Formula & Symmetry & Case & Theory & Remark & Result \\
\hline
ring opening of SiF2O(SiH2O)2 (a cluster model for strained SiO2) by H3PO4 in water at the Si–O bond of SiF2-O & - & associative attack at 1 molar etchant, with 3 more water molecules included explicitly & PBE0-D3(BJ)/SMD//B3LYP-D4 & this method missed its lab check; in ωB97M-V/SMD it lies below a neighboring minimum, so is no barrier from that side & Gibbs energy of the first transition state relative to the separated reactants (Si-O forms, 25 °C) 35.0 kJ/mol \\
amorphous gallium zinc oxide with an atomic Ga:Zn ratio of 5:1 & - & O atom (bonded to 3 Ga; 3.15 Å from the defect) at an O vacancy holding two H (charge +2; as one H on metal and a hydroxyl; the missing O was bonded to 3 Ga; nearest metals Ga at 1.8 Å, Ga at 1.9 Å, Ga at 2.2 Å, Ga at 3.4 Å and Ga at 3.7 Å) & LAK on r2SCAN geometries & such values missed their lab check; a learned potential made the glass & quadrupole coupling C_Q of ¹⁷O 5.42 MHz \\
amorphous gallium zinc oxide with an atomic Ga:Zn ratio of 1:2 & - & O atom (bonded to 1 Ga and 3 Zn at 1.86 to 2.10 Å), quenched structure 1, no defects & r²SCAN & such values missed their lab check; a learned potential made the glass & quadrupole coupling C_Q of ¹⁷O -1.76 MHz; field-gradient asymmetry η 0.53 \\
gas-phase reaction MoO2I2 → MoO2I + I & - & - & a collision-limit estimate on r2SCAN-D4//PBE0-D3(BJ) with Lindemann falloff & not checked against measurements & log10 of an upper bound on the rate constant in s⁻¹ (300 °C, in 100 Pa of N2) -11.4 \\
hexagonal tantalum nitride & P-6m2 & F(i) diffusion, highest TS for [001] diffusion, F coordination: 3 N + 6 Ta & r²SCAN & - & Bader charge of F -0.86 e; Bader volume of F 6.6 Å³ \\
bare Ru(0001) & - & reaction Hf(NMe2)4 → C8H23HfN4* + H* (by C-H scission; Hf(NMe2)4 = tetrakis(dimethylamido)hafnium) at a full inhibitor layer of butanoic acid (bound by nPrCOOH → C4H7O2* + ½ H2; 6.3 per nm²), 1.57 nm² cell & rev-vdW-DF2//r2SCAN+rVV10 & not checked against measurements; from a constrained structure, not a true saddle; the inhibitors move aside, over an unknown barrier & transition-state energy (relative to the separated reactants) 7.16 eV; activation barrier (from the adsorbed state) 7.64 eV; shift of the transition-state energy by the inhibitor (inhibited less uninhibited surface, each at its best site) 10.00 eV \\
RuF3(OH)(g) dissociating to RuF3(g) and OH(g) & - & - & CCSD(T)//ωB97X-D3(BJ) & not checked against measurements; a ground state's spin is unsure & bond dissociation energy at 0 K 2.79 eV \\
the aqueous oxidation of the Si-H bond of Si(SiH3)3-H (a cluster model of silicon) by H2O2 with HCl & - & 3 further explicit waters, etchant at 1 mol/L, its parts already together, one-step oxidation & B3LYP-D4/C-PCM & this method missed its lab check & Gibbs energy rise at 25 °C (between the two points that set ωB97M-V's barrier) 114.4 kJ/mol \\
α-quartz SiO2 & P3221 & F on O's site next to Mg on Si's site, charge 0, spin 1/2, about C1 symmetry, nucleus: O with 2 Si at 1.60 to 1.63 Å, 2.54 Å from the atom with the most spin & HSE06 & HSE06, which gave the structure, may spread the hole too far & principal ¹⁷O hyperfine value (smallest in size) 6.98 MHz; principal ¹⁷O hyperfine value (middle in size) 7.14 MHz; principal ¹⁷O hyperfine value (largest in size) -20.1 MHz; core-polarization part of the isotropic ¹⁷O hyperfine coupling 7.31 MHz \\
SiCl3N(CH3)2(a) → N(CH3)2(a) + SiCl3(a) at the Si-terminated TaSi2(10-12) surface & - & - & RPBE//rev-vdW-DF2 & not checked against measurements & reaction energy (each species adsorbed separately) -0.55 eV \\
amorphous InGaZnO4 (cooled at 270 K/ps) & - & Zn atom (bonded to 4 O at 1.89 to 2.15 Å), defect-free, quenched sample 6 & HSE06 on r2SCAN geometries & such values missed their lab check; a learned potential made the glass & quadrupole coupling C_Q of ⁶⁷Zn -30.8 MHz \\
the gas-phase dissociation TiHF⁻ → TiH + F⁻ & - & - & ωB97M-V//ωB97X-D3(BJ) & not checked against measurements; a ground state's spin is unsure; spin-contaminated & dissociation energy at 0 K 3.66 eV \\
Ge (Fd-3m) with As on 0.781% of the Ge sites (3.4×10²⁰ cm⁻³) & - & periodic array of neutral dopants, at the undoped r2SCAN lattice, no spin-orbit coupling, conduction band edge taken at L & TASK on r2SCAN geometries & not checked against measurements & shift of the valence band edge on doping (aligned at the host's cores) -0.032 eV; spectral weight kept by the valence band edge 99 %; share of the valence band edge on As 0.6 %; shift of the conduction band edge on doping (aligned at the host's cores) -0.059 eV; spectral weight kept by the conduction band edge 95 %; share of the conduction band edge on As 1.3 % \\
monoclinic hafnium oxide & - & rhodium replacing hafnium (RhHf), M_tot = 3 μ_B at q = +2, M_tot = 2 μ_B at q = +1 & DD-r2SCAN & the same atoms are lower as another defect; the spin is unsure; the host itself traps this carrier about as well & transition level above valence band (+2/+1) 0.81 eV; transition level below conduction band (+2/+1) 5.77 eV \\
gas-phase reaction Mg(EtCp)2 + HF → Mg(EtCp)F + EtCpH & - & - & CCSD(T)//PBE0-D3(BJ) & not checked against measurements & reaction enthalpy at 298 K -27.7 kJ/mol \\
H2Se adsorbate on the clean (111) surface of copper & - & non-dissociative adsorption, θ = 1.14 nm⁻² & RPBE & the same calculation in r2SCAN+rVV10 missed its lab check & adsorption energy (negative if bound) -0.08 eV \\
non-crystalline Al2O3 layer over a non-crystalline SiO2 underlayer & - & Al atom (bonded to 4 O at 1.71 to 1.81 Å; 3.6 Å from the defect's centre; 0.3 Å into the amorphous Al2O3 from the interface) at interstitial H (charge -1; 1.5 Å into the amorphous Al2O3 from the interface) in a stack & PBEsol ΔSCF on HSE06 geometries & atoms' shifts narrowly missed their lab check; one small model of the interface; the frozen core made Al's shifts 12% off in test molecules & core-level Al 2p binding-energy shift (relative to the same atom without the defect) -0.72 eV; initial-state part of the Al 2p shift (relative to the same atom without the defect) -0.70 eV; final-state (screening) part of the Al 2p shift (relative to the same atom without the defect) -0.02 eV \\
BF adsorbed on Mo(110) & - & - & rev-vdW-DF2 & - & net Bader charge on the adsorbate -0.51 e; work function change on adsorption (one adsorbate per 1.12 nm²) 0.27 eV; highest harmonic wavenumber of the adsorbate 1191 cm-1 \\
Si–N bond cleavage in Si(NH2)3-NHSi(CH3)3 (a cluster model of SiCN) by HF together with H3O⁺ in aqueous solution & - & microsolvated by 3 additional H2O, c(preassociated etchant) = 1 mol/L, competing associative path, not the lowest path found & LC-ωPBE-D3(BJ)/SMD//B3LYP-D4 & this method missed its lab check; ωB97M-V's Si-N barriers are far below those from measured etch rates & Gibbs energy barrier at 25 °C (largest rise from the reactants or any minimum reached first) 57.1 kJ/mol \\
the gas-phase reaction MoOCl4 + SiF(OSiH3)3 → Mo(OSi(OSiH3)3)Cl4F & - & second reactant: a molecular model of a fluoride; surface modeled: silica & transition-state theory with Eckart tunneling on PW6B95-D3(BJ)//ωB97X-D3(BJ) & not checked against measurements & log10 of the rate constant in cm³ molecule⁻¹ s⁻¹ (100 °C, high-pressure limit) -32.7; log10 of the rate constant in cm³ molecule⁻¹ s⁻¹ (200 °C, high-pressure limit) -29.3; log10 of the rate constant in cm³ molecule⁻¹ s⁻¹ (300 °C, high-pressure limit) -27.0; log10 of the rate constant in cm³ molecule⁻¹ s⁻¹ (400 °C, high-pressure limit) -25.4 \\
Cl on O's site in amorphous In-Ga oxide (In:Ga = 1:1) & - & at an O site originally bonded to Ga at 1.88 Å, Ga at 1.90 Å, In at 2.18 Å, Fermi level at the conduction band minimum, against ½Cl2 and ½O2 & DD-PBE0 & a learned potential made the glass; not checked against measurements; one site in one model; may include the glass's own relaxation & formation energy (charge +1) 2.80 eV; formation energy (charge -1) 3.61 eV \\
bare W(110) slab & - & reaction HfCl4 → HfCl3* + Cl* at a full inhibitor layer of C6H6 (bound by C6H6 → C6H5* + ½ H2; 2.7 per nm²), less one molecule per cell,, 1.48 nm² supercell & r2SCAN+rVV10 & not checked against measurements; from a constrained structure, not a true saddle & transition-state energy (relative to the separated reactants) -2.83 eV; shift of the transition-state energy by the inhibitor (inhibited less uninhibited surface, each at its best site) 0.19 eV \\
O vacancy in an Mo(110)–a-SiO2–Mo(110) sandwich containing 1.8 surplus O atoms per nm² & - & amorphous SiO2 region, 3.6 Å away from the last atomic plane of the electrode at interface 1, bonded to 2×Si, 8.9×10¹³ cm⁻² & HSE06 & one site in one model; includes a wider rearrangement of the stack; only its sign was checked against measurements & shift of the electron barrier (positive if the effective work function rises) -0.01 eV \\
wurtzite GaN alloyed with Sc at 50% of the cation sites & - & (0001) thin film, in-plane biaxial strain +1%, one Ga24Sc24N48 quasirandom supercell, homogeneous ferroelectric switching along the path through the planar h-BN-like configuration & HSE06 on r2SCAN+rVV10 geometries & - & computed band gap (at the transition state) 2.51 eV \\